{"compound": "ordered Hf0.5Zr0.5O2", "space_group": "Pc, No. 7", "system": "La–Y defect pair (La_Zr–Y_Hf), polar orthorhombic phase, Hf and Zr in alternate (001) planes, charge 0, atom: Y with 7 O at 2.20 to 2.34 Å, part of the defect", "method": "r²SCAN ΔSCF", "remark": "such values missed their lab check, which had only other elements", "Y 3d core-level binding energy shift relative to substitutional Y on the Hf site in charge state -1 [eV]": 0.20, "initial-state contribution to the Y 3d core-level shift relative to substitutional Y on the Hf site in charge state -1 [eV]": 0.20, "final-state contribution to the Y 3d core-level shift relative to Y on the Hf site in charge state -1 [eV]": 0.00}
{"compound": "alpha-aluminum oxide", "space_group": "R-3c, No. 167", "system": "Ga–Y defect pair (Ga_Al–Y_Al), charge -2, atom: Y with 6 O at 2.15 to 2.21 Å and 1 Ga at 2.60 Å, part of the defect", "method": "PBEsol ΔSCF on r²SCAN geometries", "remark": "such values missed their lab check, which had only other elements; less sure, as charge may have moved towards the hole", "Y 3d core-level binding energy shift relative to substitutional Y on the Al site in charge state 0 [eV]": -2.57}